{"compound": "SiH3CH3 on Co/Si-terminated CoSi(100) with 0.6 iPr-dad nm⁻² preadsorbed", "system": "1.56 nm² cell, iPr-dad: 1,4-diisopropyl-1,4-diazabutadiene", "method": "rev-vdW-DF2", "remark": "an adsorbed state may be short-lived; it may split as it lands", "minimum adsorbate–surface Si–Co distance [Å]": 2.31, "shortest Si_ads–Si_surf distance [Å]": 2.73, "minimum adsorbate–surface H–Co distance [Å]": 1.50, "internal C-H bond length of the adsorbate [Å]": 1.10, "internal C-Si bond length of the adsorbate [Å]": 1.89, "longest Si-H bond length in the adsorbate [Å]": 1.83}